DFT results

Within r²SCAN, LiAlS2 (space group I-42d) is found to have a bulk modulus of 49 GPa.
Within GGA-PBEsol, orthorhombic In4AlP4Sb (space group Imm2) is found to have a bulk modulus of 64 GPa.